ordered Sn₀.₁₂₅Si₀.₈₇₅C (space group R3m, #160) was studied in revPBE (remark: doubtful: it includes the strain energy of another functional's geometry), where its formation energy per atom equals -0.01 eV per atom.
Within r²SCAN, lead zinc selenide (Pb₆ZnSe₇) (space group R-3m, #166) (remark: doubtful: it includes the strain energy of another functional's geometry) is found to have a formation energy per atom of -0.62 eV per atom.
Within GGA-PBEsol, ordered NiGe₀.₂₅Si₀.₇₅ (space group P2₁, #4) is found to have a formation energy per atom of -0.53 eV per atom.
Within GGA-PBE, the Cu-Hf-Ti-Bi compound CuHfTiBi₃ (space group Pmm2, #25) (remark: doubtful: it includes the strain energy of another functional's geometry) is found to have a formation energy per atom of -0.03 eV per atom.
Within GGA-PBEsol, TiTaAl4 (space group Imma) is found to have a formation energy per atom of -0.33 eV per atom.
Within r²SCAN, ZnCa₂Ge₃H₂ (space group Pm, #6) (remark: doubtful: it includes the strain energy of another functional's geometry) is found to have a formation energy per atom of -0.43 eV per atom.
zirconium cobalt phosphide (ZrCo₃P₂) (space group P6/mmm, #191) was studied in PET-OMat-S (machine-learned potential), where its formation energy per atom equals -0.72 eV per atom.
La2TiScO6 (space group P4/mmm) was studied in GGA-PBEsol, where its formation energy per atom equals -3.34 eV per atom.
lithium bismuth selenide (Li₃BiSe₃) (space group R3c, #161) was studied in PET-MAD-S 1.6+D3(BJ) (machine-learned potential), where its formation energy per atom equals -1.05 eV per atom.
Within GGA-PBEsol, the Co-Ni-Al compound Co₃Ni₄Al₄ (space group P3m1, #156) is found to have a formation energy per atom of -0.34 eV per atom.
Within SevenNet-l3i5 (machine-learned potential), CO₂ (space group P4₂/mnm, #136) is found to have a formation energy per atom of -0.07 eV per atom.
ZnSiN₂ (space group P-6m2, #187) was studied in DFT-LDA, where its formation energy per atom equals -0.10 eV per atom.
Within SevenNet-l3i5 (machine-learned potential), lead mercury tin telluride (Pb₄HgSnTe₆) (space group P-3m1, #164) is found to have a formation energy per atom of -0.33 eV per atom.
thorium titanium boride (ThTiB₄) (space group Cmmm, #65) was studied in GGA-PBEsol, where its formation energy per atom equals -0.73 eV per atom.
Within GGA-PBE, thulium chromium silicide (TmCrSi₃) (space group P6₃/mmc, #194) is found to have a formation energy per atom of -0.42 eV per atom.
In the lab, ZrTiO4 (Pbcn) shows a formation enthalpy of -2024.1 kJ/mol (298 K). Within GGA-PBEsol, ordered Zr₀.₅Ti₀.₅O₂ (space group P-4m2, #115) is found to have a formation energy per atom of -3.21 eV per atom.
lithium tantalum niobium oxide (Li₂TaNbO₆) (space group C2/m, #12) was studied in r²SCAN+rVV10, where its formation energy per atom equals -2.84 eV per atom.
In the lab, IrO2 (tetragonal, P42/mnm) shows a formation enthalpy of -249.4 kJ/mol (298 K). IrO2 (space group Pa-3) was studied in r²SCAN, where its formation energy per atom equals -0.86 eV per atom.
Ga₂InAsSb₂ (space group I-4m2, #119) was studied in PET-MAD-S 1.6 (machine-learned potential), where its formation energy per atom equals -0.25 eV per atom.
Within GGA-PBE, cobalt iridium silicide (CoIrSi₄) (space group P4/mmm, #123) is found to have a formation energy per atom of -0.47 eV per atom.
Within GGA-PBE, the Mn-Fe-Co-Ni compound MnFe₂Co₂Ni₇ (space group Pmmm, #47) is found to have a formation energy per atom of -0.07 eV per atom.
Within GGA-PBEsol, MgSrBaTeO₆ (space group F-43m, #216) (remark: doubtful: it includes the strain energy of another functional's geometry) is found to have a formation energy per atom of -2.19 eV per atom.
Within GGA-PBE, thallium sodium lead iodide (TlNaPb₂I₆) (space group P4/mmm, #123) (remark: doubtful: it includes the strain energy of another functional's geometry) is found to have a formation energy per atom of -0.75 eV per atom.
Cu2InAlO4 (space group P-3m1) was studied in GGA-PBEsol, where its formation energy per atom equals -1.55 eV per atom.